Computed values

subsurface interstitial O under the Si-terminated hexagonal MoSi2(10-11) surface, the most weakly bound atom of an adsorbed layer of 5.6 O atoms/nm² (4 per cell), with the others left on the surface, most stable site 2.15 to 4.3 Å deep | rev-vdW-DF2 | frequency ν of the softest of the three localized O modes with the host held fixed: 304 1/cm | second lowest of the three O normal-mode frequencies in a rigid host: 625 1/cm | wavenumber ν̃ of the highest of three localised oxygen vibrations in a static lattice: 691 1/cm